Calculated properties

TiC (space group Fm$\bar{3}$m, cubic), Cd impurity, rich limits from the elemental reference phases or the onset of spontaneous vacancy formation, neglecting secondary compound phases
functional: PBEsol on r²SCAN geometries
remark: the same calculation in r2SCAN missed its lab check
equilibrium activation energy for diffusion by the C vacancy mechanism, relative to its most stable site (Ti-rich limit): 2.97 eV
activation energy for C-vacancy-mediated diffusion at equilibrium under C-rich conditions, referenced to the most stable site: 3.64 eV

MoC (space group P$\bar{6}$m2, hexagonal), Rh impurity, rich limits from the elemental reference phases or the onset of spontaneous vacancy formation, neglecting secondary compound phases
functional: PBEsol on r²SCAN geometries
remark: the same calculation in r2SCAN missed its lab check; this route is in doubt
equilibrium activation energy for diffusion by the C vacancy mechanism, relative to its most stable site (Mo-rich limit): 7.82 eV
activation energy for C-vacancy-mediated diffusion at equilibrium under C-rich conditions, referenced to the most stable site: 9.17 eV

WC (space group P$\bar{6}$m2, hexagonal), Cd impurity, rich limits from the elemental reference phases or the onset of spontaneous vacancy formation, neglecting secondary compound phases
functional: r²SCAN
remark: this method missed its lab check; this route is in doubt
equilibrium activation energy for diffusion by the C vacancy mechanism, relative to its most stable site (W-rich limit): 9.63 eV
activation energy for C-vacancy-mediated diffusion at equilibrium under C-rich conditions, referenced to the most stable site: 11.02 eV

ZrC (space group Fm$\bar{3}$m, cubic), In impurity, rich limits from the elemental reference phases or the onset of spontaneous vacancy formation, neglecting secondary compound phases
functional: r²SCAN
remark: this method missed its lab check
equilibrium activation energy for diffusion by the C vacancy mechanism, relative to its most stable site (Zr-rich limit): 3.31 eV
activation energy for C-vacancy-mediated diffusion at equilibrium under C-rich conditions, referenced to the most stable site: 6.35 eV